DFT results

Task: estimate the DFT-r2SCAN result for orthorhombic Nb₂HgZn₂Al₂Si₂ [Cmcm].
Answer: ΔH_f -0.29 eV/atom

Task: estimate the DFT-HSE06 result for orthorhombic LaOsO₄ [Cmc2₁].
Answer: ΔH_f -2.13 eV/atom

Q: What does DFT-r2SCAN give for rhombohedral Cu₄MgRh₃O₈ [R3̄m]?
A: The ΔH_f is -1.07 eV/atom.

Q: What does DFT-r2SCAN give for orthorhombic Zr₃N₄?
A: The ΔH_f is -1.74 eV/atom.

Task: estimate the DFT-r2SCAN result for tetragonal AuBO₂ [I4̄m2].
Answer: ΔH_f -1.34 eV/atom

Q: What does DFT-r2SCAN give for tetragonal Ti₅Fe₄Ru [P4/m]?
A: The ΔH_f is -0.34 eV/atom.

Q: What does DFT-HSE06 give for BaSrCu2S3 [P21]?
A: The ΔH_f is -1.45 eV/atom.

Task: estimate the DFT-r2SCAN result for triclinic Ca₃YAlSb₄ [P1] (spin-unpolarized).
Answer: ΔH_f -1.07 eV/atom

Task: estimate the DFT-r2SCAN result for tetragonal Nb₃Mn₂Ge [I4₁/amd].
Answer: ΔH_f -0.13 eV/atom

Q: What does DFT-r2SCAN give for triclinic YGe₃N₃ [P1]?
A: The ΔH_f is -0.53 eV/atom.

Task: estimate the DFT-r2SCAN result for monoclinic SrCa₄Si₂ [C2/c].
Answer: ΔH_f -0.38 eV/atom

Q: What does DFT-r2SCAN give for triclinic Ca₂Ge₂O₆(O₂) [P1̄]?
A: The ΔH_f is -2.05 eV/atom.

Q: What does DFT-r2SCAN give for orthorhombic In₂GeO₂ [Immm]?
A: The ΔH_f is -0.92 eV/atom.

Q: What does DFT-r2SCAN give for monoclinic MoNi₄P [C2/m]?
A: The ΔH_f is -0.24 eV/atom.

Q: What does r2SCAN+U give for cubic LuCu₃O₄ [Pm3̄n]?
A: The ΔH_f is -1.62 eV/atom.

Q: What does DFT-r2SCAN give for monoclinic Y₅N₄ [C2/m]?
A: The ΔH_f is -1.73 eV/atom.

Q: What does r2SCAN+U give for monoclinic Li₃Mn₂(CO₃)₃F [Cc]?
A: The ΔH_f is -2.03 eV/atom.

Task: estimate the DFT-r2SCAN result for CaC2 [P2/m].
Answer: ΔH_f -0.04 eV/atom
Experiment gives CaC2 (tetragonal, I4/mmm) a formation enthalpy of -14.1 kcal/mol.

Task: estimate the HSE06+D3 result for orthorhombic NiZrSe₅ [Pmn2₁].
Answer: ΔH_f -0.86 eV/atom

Task: estimate the DFT-r2SCAN result for hexagonal CaMgRh₂O₅ [P6₃/mmc].
Answer: ΔH_f -1.68 eV/atom

Q: What does DFT-r2SCAN give for Rh4O3 [P321]?
A: The ΔH_f is -0.53 eV/atom.

Q: What does DFT-r2SCAN give for YV6W [Pmmn]?
A: The ΔH_f is 0.05 eV/atom.

Q: What does DFT-r2SCAN give for tetragonal NbPt₃Si [P4/nmm]?
A: The ΔH_f is -0.77 eV/atom.

Task: estimate the DFT-r2SCAN result for orthorhombic Ca₃CuO₄ [Pmmm].
Answer: ΔH_f -2.60 eV/atom